Computed values

* ordered Ga0.5Al0.5BP2(010) slab in Cm, 8.7 Å slab: r2SCAN+D3(BJ)-ATM ionization potential 5.60 eV
* MgSbSe2I(010) slab in C2/m, 6.1 Å slab: LDA ionization potential 5.22 eV